Computed values

Task: estimate the r2SCAN result for monoclinic CdSnO₂ (P2₁/m).
Answer: hole mass (harmonic mean over directions) 0.868 m_e